Computed values

Q: What does r²SCAN give for Co segregant at the N-terminated Rh(111)/TiN(111) coincidence interface (1.00 nm² of interface per solute atom, surface cell ratio 16:13, relative rotation 13.9°, residual TiN strain -0.4% / -0.4%) (remark: not checked against measurements; an idealized interface, with no sites tried inside the TiN; the host has moments that may be an artifact)?
A: The ΔE_seg (free surface) for a solute moving from a bulk Rh substitutional site onto the Rh fracture surface, negative if bound is -0.25 eV.